{"compound": "(110)-oriented Au7Cs3 surface", "space_group": "Cmmm, No. 65", "method": "r2SCAN+rVV10", "surface energy γ [J m⁻²]": 0.48}
{"compound": "SrCrRhO4", "space_group": "Pnma", "method": "HSE06", "computed bandgap [eV]": 3.21}